copper (Fm-3m), pair of oxygen interstitials, cell with 108 lattice sites, solute–solute distance 3.73 Å, 1 bridging host atom, both O atoms 6-fold coordinated to Cu
functional: RPBE on rescaled r²SCAN geometries
remark: not checked against measurements
Eb (positive if bound): -0.065 eV

single Cs atom on freestanding monolayer h-BN with a divacancy
functional: RPBE on r²SCAN+rVV10 geometries
remark: the same calculation in r2SCAN+rVV10 missed its lab check
E_ads at the most favorable site, referenced to the isolated atom, positive for binding: 3.33 eV
relative energy of the permeation transition state (reference: isolated atom): 2.39 eV
lowest-energy-site energy with respect to an adatom on the pristine monolayer: -3.42 eV
transition-state energy for passing through the sheet, relative to an adatom on the pristine sheet: 2.30 eV

one Na atom on free-standing monolayer 1T-ZrS2 with two S vacancies, one in each face and as close as they can be
functional: r²SCAN+rVV10
remark: this method missed its lab check; the empty opening is metastable; a site away from the opening is lower
E_ads at the most favorable site, referenced to the isolated atom, positive for binding: 2.42 eV
E_f at the lowest-energy site (μ_Na = bulk Na): -1.29 eV
lowest-energy-site energy with respect to an adatom on the pristine monolayer: 0.20 eV

one Au atom on free-standing monolayer h-BN with a single B vacancy, at 4% biaxial tension
functional: rev-vdW-DF2 on r²SCAN+rVV10 geometries
remark: the same calculation in r2SCAN+rVV10 missed its lab check
E_ads at the most favorable site, referenced to the isolated atom, positive for binding: 4.22 eV
relative energy of the permeation transition state (reference: isolated atom): -3.69 eV
lowest-energy-site energy with respect to an adatom on the pristine monolayer: -3.78 eV
transition-state energy for passing through the sheet, relative to an adatom on the pristine sheet: -3.25 eV